Simulation summary

| formula | symmetry | case | theory | remark | result |
|---|---|---|---|---|---|
| NiAl | No. 221 | uniaxial strain εzz, z ⊥ (110), εxx = εyy = εxy = 0 | r²SCAN | past the first instability in r2SCAN | min. phonon freq. (12% tensile strain, small-supercell q-points, excl. Γ acoustic modes, imaginary if < 0) -0.74 THz; min. phonon freq. (18% tensile strain, small-supercell q-points, excl. Γ acoustic modes, imaginary if < 0) -2.58 THz |
| MgF2 | P42/mnm | rutile-type structure, in tension along [110], other stresses relaxed | r²SCAN | - | min. phonon freq. (7.5% tensile strain, small-supercell q-points, excl. Γ acoustic modes, imaginary if < 0) 3.13 THz |
| Ga2O3 | No. 167 | α-Al2O3 structure type, tensile axis ∥ [2-1-10], other σij = 0 | r²SCAN | - | min. phonon freq. (7.5% tensile strain, small-supercell q-points, excl. Γ acoustic modes, imaginary if < 0) 2.89 THz; min. phonon freq. (10% tensile strain, small-supercell q-points, excl. Γ acoustic modes, imaginary if < 0) 2.23 THz |
| TaAl3 | No. 139 | D0₂₂, isotropic in-plane tension of (100), free to relax along the normal | r²SCAN | - | lowest normal-mode frequency of a small supercell at biaxial strain ε = 6% (centre-of-mass translations omitted, negative for an unstable mode) 2.30 THz; lowest normal-mode frequency of a small supercell at biaxial strain ε = 8% (centre-of-mass translations omitted, negative for an unstable mode) 0.98 THz |
| SiC | No. 216 | uniaxial strain εzz, z ⊥ (110), εxx = εyy = εxy = 0 | r²SCAN | - | min. phonon freq. (21% tensile strain, small-supercell q-points, excl. Γ acoustic modes, imaginary if < 0) 6.20 THz |
| VC | No. 225 | [111] tensile deformation with full transverse and shear relaxation | r²SCAN | run without spin, though a magnetic state lies lower at the highest stress | min. phonon freq. (5% tensile strain, small-supercell q-points, excl. Γ acoustic modes, imaginary if < 0) 3.67 THz; min. phonon freq. (7.5% tensile strain, small-supercell q-points, excl. Γ acoustic modes, imaginary if < 0) 2.57 THz |
| Nb | Im-3m | in shear on (110) along [001], other stresses relaxed | r²SCAN | the structure may change to another form before the highest stress | lowest phonon frequency on a small supercell's q-grid at shear strain γ = 21% (zone-center acoustic modes omitted, negative for an unstable mode) 2.51 THz; lowest phonon frequency on a small supercell's q-grid at shear strain γ = 31.5% (zone-center acoustic modes omitted, negative for an unstable mode) 1.28 THz |
| SiO2 | P41212 | α-cristobalite structure, in tension along [110], other stresses relaxed | r²SCAN | the structure may change to another form before the highest stress; past the first instability in r2SCAN | min. phonon freq. (15.6% tensile strain, small-supercell q-points, excl. Γ acoustic modes, imaginary if < 0) -2.53 THz; min. phonon freq. (27.5% tensile strain, small-supercell q-points, excl. Γ acoustic modes, imaginary if < 0) -2.93 THz; min. phonon freq. (52.5% tensile strain, small-supercell q-points, excl. Γ acoustic modes, imaginary if < 0) -6.33 THz |
| PtAl2 | No. 225 | fluorite structure, (111)[1-10] shear, other stress components relaxed | r²SCAN | past the first instability in r2SCAN | lowest phonon frequency on a small supercell's q-grid at shear strain γ = 10.5% (zone-center acoustic modes omitted, negative for an unstable mode) -1.16 THz |
| WC | No. 187 | structure type WC, [0001] tensile test at a constant 8 GPa confining pressure, otherwise relaxed, stress and strain zeroed after hydrostatic loading | r²SCAN | past the first instability in r2SCAN | min. phonon freq. (15% tensile strain, small-supercell q-points, excl. Γ acoustic modes, imaginary if < 0) -7.57 THz; min. phonon freq. (22.5% tensile strain, small-supercell q-points, excl. Γ acoustic modes, imaginary if < 0) -11.11 THz |
| ScN | Fm-3m | in tension along [111], other stresses relaxed | r²SCAN | past the first instability in r2SCAN | min. phonon freq. (10% tensile strain, small-supercell q-points, excl. Γ acoustic modes, imaginary if < 0) -4.35 THz; min. phonon freq. (12.5% tensile strain, small-supercell q-points, excl. Γ acoustic modes, imaginary if < 0) -5.74 THz; min. phonon freq. (20% tensile strain, small-supercell q-points, excl. Γ acoustic modes, imaginary if < 0) -6.85 THz; min. phonon freq. (32.5% tensile strain, small-supercell q-points, excl. Γ acoustic modes, imaginary if < 0) -11.04 THz |
| ZnO | No. 186 | WZ structure, constant hydrostatic P = 8 GPa, tension ∥ [2-1-10], other σij relaxed, σ and ε referenced to the hydrostatic state at P | r²SCAN | - | min. phonon freq. (13.1% tensile strain, small-supercell q-points, excl. Γ acoustic modes, imaginary if < 0) 1.86 THz |